{"formula": "NiPt8Au2", "sg": "C2/m", "xc": "r2SCAN", "resistivity–mean free path product along the worst axis [×10⁻¹⁶ Ω m²]": 16.9, "current spin polarization [%]": 21}